- CsCl-type SmTl: HSE06 magnetic moment 2.91 Bohr magnetons per atom